Calculated properties

Task: estimate the DFT-PBEsol result for the (100) surface of Mn3Co4Ga in I4/mmm (7.9 Å film).
Answer: magnetic moment 1.5 μB per atom

Task: estimate the BEEF-vdW result for triclinic Mn₂VTiS₈ in P-1.
Answer: magnetic moment 0.6 μB per atom

Q: What does DFT-r2SCAN give for the (10-10) surface plane of hexagonal Sn₃Co₂RuSc₃ in P-62m (t_film = 19.2 Å)?
A: The magnetic moment is 0.0 μB per atom.

Q: What does BEEF-vdW give for CoRh3Ni4Cu6 in Pm?
A: The magnetic moment is 0.4 μB per atom.

Task: estimate the DFT (LDA) result for the (001) surface of Fe4B3 in C2/c (3.7 Å film).
Answer: magnetic moment 1.0 μB per atom

Q: What does HSEsol give for the (110) surface plane of tetragonal AgAuMn in I4mm (t_film = 7.1 Å)?
A: The magnetic moment is 1.6 μB per atom.

Task: estimate the DFT-PBEsol result for trigonal Ni₂CoFe in P-3m1.
Answer: magnetic moment 1.3 μB per atom

Q: What does DFT-PBEsol give for monoclinic CoGdC₂ in Cc?
A: The magnetic moment is 1.8 μB per atom.

Q: What does BLYP give for the (111) surface plane of cubic MnCs₂Br₆ in Fm-3m (t_film = 12.2 Å)?
A: The magnetic moment is 0.3 μB per atom.

Q: What does DFT-HSE06 give for a thin film exposing the (11-20) face of Cu₂CeLiP₂ (thickness ≈ 8 Å, La substituted for the outermost Ce)?
A: The magnetic moment is 0.1 μB per atom.

Task: estimate the DFT-r2SCAN result for the (101) surface of ZrCo2Ni4 in I4/mmm (7.3 Å film).
Answer: magnetic moment 0.7 μB per atom

Task: estimate the optPBE-vdW result for the (10-11) surface plane of D019 Fe₃Ge in P6₃/mmc (t_film = 15.1 Å).
Answer: magnetic moment 1.6 μB per atom

Q: What does rMS-RPBEl give for tetragonal Fe₂Ce₂O₃S₂ in I4/mmm (remark: doubtful)?
A: The magnetic moment is 0.7 μB per atom.

Task: estimate the DFT-HSE06 result for tetragonal Ni₃Co₂ in I4/mmm.
Answer: magnetic moment 1.2 μB per atom

Task: estimate the DFT-HSE06 result for monoclinic ordered Mn₂Ga₀.₅Al₂.₅ in C2/m.
Answer: magnetic moment 1.3 μB per atom

Task: estimate the DFT-r2SCAN result for Cr2Ru4BeSn in P4/mmm.
Answer: magnetic moment 0.3 μB per atom

Task: estimate the DFT-HSE06 result for the (001) surface plane of tetragonal ULiN₂ in I4₁/amd (t_film = 8.3 Å).
Answer: magnetic moment 0.2 μB per atom

Task: estimate the HSE03 result for a (10-10) film of Sc6MnAs2 (about 12 Å thick (on the ordered crystal's own axes), with Hf for the outermost Sc).
Answer: magnetic moment 0.2 μB per atom

Task: estimate the DFT-PBEsol result for the (10-11) surface plane of rhombohedral Co₄Rh in R-3m (t_film = 6.6 Å).
Answer: magnetic moment 1.5 μB per atom

Task: estimate the DFT-PBEsol result for the (010) surface plane of orthorhombic PtNp in Cmcm (t_film = 5.1 Å).
Answer: magnetic moment 2.1 μB per atom

Q: What does MS-PBEl give for PrCo2Si2 in I4/mmm?
A: The magnetic moment is 0.0 μB per atom.

Q: What does DFT-r2SCAN give for a (0001) film of MgFe6Ge4 (about 13 Å thick (on the ordered crystal's own axes), with Sn for the outermost Ge)?
A: The magnetic moment is 1.3 μB per atom.

Task: estimate the DFT-PBEsol result for cubic NpY₃Sb₄ in Pm-3m.
Answer: magnetic moment 0.5 μB per atom

Q: What does DFT-PBEsol give for tetragonal Co₂GdB₂ in I4/mmm?
A: The magnetic moment is 1.4 μB per atom.
Experimentally, it has a saturation moment per atom of 1.4 μB (single crystal).

Task: estimate the DFT-r2SCAN result for tetragonal Sn₂MoO₆ in P4₂/mnm.
Answer: magnetic moment 0.2 μB per atom

Q: What does DFT-r2SCAN give for orthorhombic AuRhAg₂ in Cmmm?
A: The magnetic moment is 0.2 μB per atom.

Q: What does DFT-r2SCAN give for orthorhombic Al₆NiCo₅ in Immm?
A: The magnetic moment is 0.2 μB per atom.

Task: estimate the DFT-HSE06 result for the (100) surface of RhCo8 in I4/mmm (7.5 Å film).
Answer: magnetic moment 1.8 μB per atom

Q: What does DFT-PBEsol give for the (11-20) surface plane of hexagonal Cu₃Co in P-6m2 (t_film = 6.2 Å)?
A: The magnetic moment is 0.4 μB per atom.

Task: estimate the vdW-DF result for orthorhombic CrSCl (chromium sulfide chloride) in Pmmn.
Answer: magnetic moment 1.0 μB per atom

Q: What does SOGGA give for the (110) surface plane of tetragonal CuCo₂Ti₃ in P4/mmm (t_film = 6.3 Å)?
A: The magnetic moment is 0.0 μB per atom.

Task: estimate the optPBE-vdW result for the (110) surface plane of orthorhombic PuSb₂ (plutonium diantimonide) in Cmce (t_film = 8.6 Å).
Answer: magnetic moment 1.8 μB per atom